DFT results

compound & symmetry & case & method & remark & result & experiment \\
\hline
CdCN₂ & R3̄m & - & r2SCAN+D4 & without LO-TO splitting & top zone-centre optical mode 2054 cm^-1 & - \\
Zr3CoIr2Sn3 & P-62m & - & DFT (r2SCAN) & - & density 10.67 g/cc; signed distance to the hull of all other phases (positive above) 13 meV/atom; cohesion energy 5.79 eV per atom; DOS at EF 0.15 per eV per atom & - \\
MgAg₇ & R3̄m & - & DFT (r2SCAN) & - & density 9.22 g/cc; signed distance to the hull of all other phases (positive above) 51 meV/atom; cohesion energy 2.74 eV per atom; DOS at EF 0.27 per eV per atom & - \\
Pt₂ZnGa & P4/mmm & - & DFT (r2SCAN) & - & superconducting gap variation over the Fermi surface (r2SCAN) 207 %; coherence length ξ of the defect-free superconductor calculated with the r2SCAN functional 3100 nm; λL (clean limit, r2SCAN) 32 nm; r2SCAN-calculated λ × mean-squared phonon energy 50 meV²; ω_log (r2SCAN) 6.3 meV; Bc(0 K) 3 mT & - \\
CsVI₃ & Pm3̄m & - & hybrid DFT (HSE06) & - & calculated band gap Eg 3.25 eV & - \\
RhZnGa & Fdd2 & temperature: 300 & Boltzmann equation in PET-MAD, on a structure that the potential relaxed and DFT didn't & - & relative coherence contribution to the lattice thermal conductivity at 300 K (BTE, machine-learned potential) 7 %; relative weight of the four-phonon channel in the scattering of phonons that carry heat, from MLIP-based Boltzmann transport at 300 K 8 %; phonon mean free path at 50% cumulative lattice thermal conductivity at 300 K (BTE, machine-learning potential) 8.9 nm & - \\
RhNb₃Se₆ & P6₃22 & - & DFT (r2SCAN) & - & total magnetic moment per atom 0.00 μB/atom & - \\
wurtzite GaSb & - & - & HSE06+D3 & - & ΔEf -0.17 eV per atom & GaSb (F-43m): formation enthalpy -9.9 kcal/mol (298 K) \\
CoH₂ & Fm3̄m & - & DFT (r2SCAN) & - & calculated band gap Eg 0.00 eV & - \\
LiSnP & R3̄m & - & r2SCAN+rVV10 & - & cell volume per atom 20.4 A^3/atom & - \\
LuSBr & Pmmn & - & r2SCAN+rVV10 & - & ΔEf -2.23 eV per atom & - \\
SrSb₃ & Fm3̄m & wavelength: 532, thickness: 10 & DFT (PBEsol) & - & lowest plasma energy Ep over electric-field directions 5.82 eV; reflectance at 532 nm 77 %; plasmonic figure of merit −ε′/ε″ at 532 nm 0.87; lightness L* 88; a* (redness/greenness) -7; b* -3 & - \\